First-principles data

| crystal | space group | case | method | result |
|---|---|---|---|---|
| Cu3Sn2Si3P6 | I-43m | temperature: 300 | Boltzmann equation in the hybrid HSE06 | mode-averaged phonon linewidth normalized by frequency at 300 K with the HSE06 hybrid functional 2.3 % |
| ordered Sn0.125Ge0.25Si0.625 | R-3m | temperature: 300 | Boltzmann equation in the hybrid HSE06 | mode-averaged phonon linewidth normalized by frequency at 300 K with the HSE06 hybrid functional 0.3 %; relative coherence contribution to the lattice thermal conductivity at 300 K (BTE, HSE06) 0.84 % |
| MoO(SO4) | P4/n | temperature: 300 | Boltzmann equation in the hybrid HSE06 | mode-averaged phonon linewidth normalized by frequency at 300 K with the HSE06 hybrid functional 1.3 %; relative coherence contribution to the lattice thermal conductivity at 300 K (BTE, HSE06) 2.63 % |
| SrCrF5 | C2/c | temperature: 300 | Boltzmann equation in the hybrid HSE06 | mode-averaged phonon linewidth normalized by frequency at 300 K with the HSE06 hybrid functional 6.0 %; relative coherence contribution to the lattice thermal conductivity at 300 K (BTE, HSE06) 15.08 % |